{"compound": "K2PtO2 (potassium platinum oxide)", "space_group": "Immm", "method": "DFT-HSE06", "cell volume per atom [Å³/atom]": 17}
{"compound": "LuRu3B2 (lutetium ruthenium boride)", "space_group": "P6/mmm", "method": "DFT-PBE", "ΔH_f [eV atom⁻¹]": -0.5}
{"compound": "Y4Ir7Ge6 (yttrium iridium germanide)", "space_group": "Im-3m", "method": "DFT-r2SCAN", "magnetization M [μ_B/atom]": 0.0}
{"compound": "L21 GaVNi2", "system": "double counting: fixed, kelvin: 600", "method": "PBEsol+DMFT at 600 K with a fixed double counting", "percentage of magnetic-ion-derived states at the poorer edge of the DMFT gap E_g, reported as 0 if E_g is zero or set by a wide band [%]": 0.0}
{"compound": "ZnCu2GeSe4", "space_group": "I-4", "method": "r2SCAN+rVV10", "magnetization M [μ_B/atom]": 0.0}
{"compound": "KCaZr2F11 (potassium calcium zirconium fluoride)", "space_group": "Immm", "method": "DFT-r2SCAN", "theoretical electronic band gap [eV]": 6.8}
{"compound": "MnScO3 (manganese scandium oxide)", "space_group": "R3m", "method": "r2SCAN+U+rVV10", "remark": "the magnetic order is undecided", "magnetization M [μ_B/atom]": 0.0}
{"compound": "CsGeBr3", "space_group": "Pmn21", "method": "r2SCAN+rVV10", "magnetization M [μ_B/atom]": 0.0}
{"compound": "IrCu3H6", "space_group": "R-3c", "method": "DFT-r2SCAN", "volumetric mass density [g/cc]": 8.12, "cohesive energy (E_coh) [eV atom⁻¹]": 3.20}
{"compound": "Os4Pt4In2P (osmium platinum indium phosphide)", "space_group": "P4/mmm", "method": "DFT-r2SCAN", "theoretical electronic band gap [eV]": 0.0}
{"compound": "CuMn2F6 (copper manganese fluoride)", "space_group": "P21/c", "method": "DFT-r2SCAN", "highest magnetic moment on any atom [μB]": 4.08, "magnetisation μ_0M [T]": 0.00, "energy of the lowest non-ferromagnetic order relative to the ferromagnetic state [meV per magnetic atom]": -2}
{"compound": "2H-GaAs", "measured": "GaAs (phase not stated): band gap 1.43 eV (low-temperature grown)", "method": "DFT-HSE06", "theoretical electronic band gap [eV]": 1.4}